Calculations on tetragonal Cl₄Cu₂Zn (P-42m) with AM05 yield an average volume per atom of 21.8 Å³ per atom.
Calculations on hexagonal H (P6₃/mmc) (at a pressure of 4 GPa) with HSE06+BSE yield a binding energy of the first direct exciton of 1.752 eV, a spectral position of the lowest-energy bright exciton of 7.160 eV and an index of refraction at 589 nm (excitons included) of 1.591. Experimentally, H2 (solid, P63/mmc) at ambient pressure has a refractive index of 1.13 (at 514 nm, 4.4 K, parahydrogen).